First-principles data

Q: What does r2SCAN+rVV10 give for Mg2SnGeP4 (I-4, no. 82)?
A: The net magnetization is 0.0 μB/atom.

Task: estimate the r²SCAN result for the (02-21) surface of Hf2NiAl3 (R-3m).
Answer: surface formation energy 2.0 J/m2

Experiment gives CdSiAs2 (I-42d) a density of 5.117 g/cm³ (chalcopyrite, X-ray).
Q: What does r2SCAN+rVV10 give for chalcopyrite CdSiAs2 (I-42d, no. 122)?
A: The density ρ is 5.09 g/cm3, the energy relative to competing phases is -49 meV atom⁻¹ and the cohesive energy of the solid is 3.26 eV per atom.

Q: What does r²SCAN give for the (210) surface of Zn2SnGeN4 (Pc) (remark: may be polar)?
A: The surface formation energy is 1.7 J/m2.

Task: estimate the r2SCAN+rVV10 result for the (010) surface of LaNiIn4 (Cmcm) (no spin).
Answer: surface formation energy 1.1 J/m2

Task: estimate the Boltzmann equation in the hybrid HSE06 result for Ni2GeO4 (Fd-3m, no. 227).
Answer: relative weight of the Wigner coherence term in κ_lat at 300 K (BTE with the HSE06 hybrid functional) 1.78 % and mean relative phonon linewidth at 300 K (HSE06) 1.1 %

Q: What does r²SCAN give for Hf2C (Fd-3m)?
A: The net magnetization is 0.0 μB/atom.

Task: estimate the r2SCAN+U result for AgCrF6 (P-1, no. 2).
Answer: elastic shear modulus 17 GPa and Young's modulus 43 GPa

Task: estimate the r²SCAN result for CdSc8S4 (I4/m, no. 87).
Answer: intrinsic London penetration depth from r²SCAN, with any correction for spin-orbit coupling 113 nm, clean-limit coherence length (r2SCAN, with any SOC correction) 823 nm, product λ⟨ω²⟩ of EPC constant and mean square phonon frequency in r2SCAN, with any SOC correction 189 meV² and α²F-weighted log-average phonon energy from r2SCAN, including any correction for SOC 17.1 meV

Task: estimate the r²SCAN result for a (010)-oriented AgMg2InS4 surface (Pmn21, no. 31).
Answer: surface formation energy 0.5 J/m2

Q: What does r²SCAN give for a (201)-oriented ScZr4N4 surface (C2/m, no. 12)?
A: The work function is 3.1 eV.

Q: What does r2SCAN, from the Fermi surface give for MgB (R-3m, no. 166)?
A: The average plasma frequency is 5.76 eV.